{"formula": "CeCo2P2", "sg": "I4/mmm", "case": "neutral missing Ce atom, 25-atom simulation cell, with respect to the elemental phases", "xc": "DFT (r2SCAN)", "remark": "doubtful: it includes the strain energy of another functional's geometry", "formation energy [eV]": 4.04}
{"formula": "Ca2Pd4AlGe3", "sg": "P-4m2", "case": "neutral missing Pd atom (site 3 of 3), 30-atom simulation cell, with respect to the elemental phases", "xc": "DFT (PBEsol)", "formation energy [eV]": 1.85}